DFT results

zinc-blende GaAs, Si substituting for As, defect charge -1, conc. 1E20 cm-3, temp. 300 K, relaxation-time approx., w/o free-carrier scattering | HSE06 (partly with r2SCAN force constants) + T-matrix and Boltzmann transport (remark: the same calculation in r2SCAN missed its lab check on dopants that give free carriers; the defect's scattering is probably a little low) | frequency below which phonons carry 50% of the heat 1.7 THz | MFP below which phonons contribute 50% of the lattice thermal conductivity 250 nm